- Al₈Mn₄Lu in I4/mmm: DFT (r2SCAN) average Bader volume of Lu 15.2 Å^3, average Bader volume of Mn 18.7 Å^3, average Bader volume of Al 13.4 Å^3
- Mg₄CsSbAs₂ in P4/mmm: r²SCAN+rVV10 formation energy -0.74 eV/atom
- Os₂NBr₈ in C2/m: r²SCAN+rVV10 max. atomic-sphere spin moment m_s 0.28 μ_B
- Ga₃KBr₈ in C2/m: r²SCAN+rVV10 d_NN(Ga–Br) 2.32 angstrom, d_NN(K–Br) 3.32 angstrom
- SrY₃B₄O₁₂ in R32: DFT (r2SCAN) shear modulus G 30.5 GPa, E 84.1 GPa, Poisson ratio 0.38, mass density 3.79 g cm⁻³, bulk modulus 109 GPa, universal elastic anisotropy (A_U) 4.1
- Ga₂Co in Fddd: DFT (r2SCAN) elastic stiffness C44 33.2 GPa, elastic stiffness C55 33.4 GPa, elastic stiffness C66 42.8 GPa
- SnTa in P2₁3: DFT (r2SCAN) DOS at the Fermi level (SOC included) 0.35 per eV per atom
- UAcBa₂O₆ in P2₁/c: r²SCAN+U U local moment 0.91 μ_B
- NiNa₂O₂ in Cmc2₁: r²SCAN + SOC valence-band spin splitting 0.00 meV, magnitude of the conduction-band spin splitting 2 meV
- In₂Pd₃Ti₂ in R-3m: DFT (r2SCAN) ε″ (interband, 3 eV) 17, ε″ (interband, 5 eV) 8.1
- Al₄CaSrO₈ in Imm2: r²SCAN + SOC valence-band spin splitting 0.00 meV, magnitude of the conduction-band spin splitting 0.00 meV
- HgBaO₂ in P6₃22: DFT (r2SCAN) formation energy -1.73 eV/atom
- La₄GeAs₂Se in P2/m: r²SCAN+rVV10 bare Drude plasma energy 1.53 eV, smallest principal Drude plasma energy ħω_p 1.31 eV, position of the lowest plasmon resonance 10.77 eV, solar absorptance at zero transmittance 65 %, VLT (10 nm film) 50 %, width of the hyperbolic region 0.00 eV
- Ga₂ZnMgSc₄ in R-3m: DFT (r2SCAN) ε″ (interband, 3 eV) 12, ε″ (interband, 5 eV) 8.1
- RbKIn2Br4 in P2/m: r²SCAN+rVV10 V_zz at the Rb nucleus 0.43 ×10²¹ V/m², EFG asymmetry (Rb) 0.93, magnitude of C_Q(Rb) 1.40 MHz, highest ν_NQR(Rb) 0.796 MHz, V_zz at the K nucleus 0.20 ×10²¹ V/m², EFG asymmetry (K) 0.91
- C₂₂H₄₀N₁₄S₄ in P-1: hybrid DFT (HSE06) calculated lowest direct bandgap 3.89 eV, calculated E_gap with SO coupling 3.87 eV
- Ba2SrGa2Si2 in Immm: DFT (r2SCAN) elastic stiffness C44 20.9 GPa, elastic stiffness C55 17.3 GPa, elastic stiffness C66 36.1 GPa
- Cs₂AgCmI₆ in Fm-3m: r²SCAN+rVV10 Cm-site μ_spin magnitude (incl. SO coupling) 6.64 μ_B
- Pd₂Sr₂Sb₃ in Cmcm: r²SCAN+rVV10 calculated electronic band gap 0.00 eV
- Y2Ru3PtSi4 in P-4m2: DFT (r2SCAN) elastic stiffness C11 290 GPa, elastic stiffness C12 122 GPa, elastic stiffness C13 102 GPa, elastic stiffness C33 262 GPa, elastic stiffness C44 91.9 GPa, elastic stiffness C66 132 GPa
- Al₂Pd₅Ca₃ in P4/mbm: DFT (r2SCAN) free-carrier plasma frequency 5.25 eV, rms Fermi velocity ⟨v_F²⟩^(1/2) 6.97 ×10⁵ m/s, electrical resistivity times electron MFP 13.3 ×10⁻¹⁶ Ω m², smallest principal plasma frequency 4.32 eV, plasma frequency along the direction where it is highest 6.72 eV, ρλ product along the best axis 9.27 ×10⁻¹⁶ Ω m²
- RhNbBaAs₂ in I-4m2: DFT (r2SCAN) D(E_F) 0.57 per eV per atom
- ScLa₄ in I4/mmm: DFT (r2SCAN) ε″ (interband, 0.5 eV) 51, ε″ (interband, 0.75 eV) 43, ε″ (interband, 1 eV) 41, ε″ (interband, 1.25 eV) 43, ε″ (interband, 1.5 eV) 42, ε″ (interband, 2 eV) 22
- FeHf₂P in P2₁/m: DFT (r2SCAN) unsigned on-site spin magnetic moment (Fe, w/ SOC) 1.87 μ_B
- Na2MgPb in P63/mmc: DFT (r2SCAN) D(E_F) 0.016 per eV per atom
- RuZr₂ in P4/mmm: DFT (r2SCAN) width of the hyperbolic region 0.00 eV, average imaginary part of the interband relative permittivity (800–2500 nm) 43
- Mg2TiGa in P4/mmm: DFT (r2SCAN) CIE L* 80, a* value -5, b* value 9, chroma C* 10
- UBi₃Na₃S₈ in R-3m: r²SCAN+rVV10 d_NN(U–S) 2.72 angstrom, d_NN(Bi–S) 2.82 angstrom, d_NN(Na–S) 2.89 angstrom
- ThAc₄P₅ in I4/m: r²SCAN+rVV10 wavelength of the reflectance dip 410 nm, reflectance at the dip 27 %
- C18H20N2 in P21/c: hybrid DFT (HSE06) calculated electronic band gap 4.31 eV
- ZnAg₄Mg₂Y in R-3m: DFT (r2SCAN) V_zz at the Zn nucleus 0.33 ×10²¹ V/m², EFG asymmetry (Zn) 0.00, magnitude of C_Q(Zn) 0.988 MHz, highest ν_NQR(Zn) 0.296 MHz
- SnIr₂Mg₂ in Immm: DFT (r2SCAN) average Bader volume of Mg 5.9 Å^3, average Bader volume of Ir 29.2 Å^3, average Bader volume of Sn 20.6 Å^3